Calculated properties

PET-OMat-S (machine-learned potential) gives orthorhombic Nb2WO8 in No. 65 (remark: doubtful: the cell and its end members may not have kept one structure) an alloy formation enthalpy from the Cmmm parent compounds W3O8 and Nb3O8 of -129.7 meV per atom.
PBE gives orthorhombic NbW2O8 in No. 38 (remark: doubtful: the cell and its end members may not have kept one structure) an alloy formation enthalpy from the Cmmm parent compounds W3O8 and Nb3O8 of -82.45 meV per atom.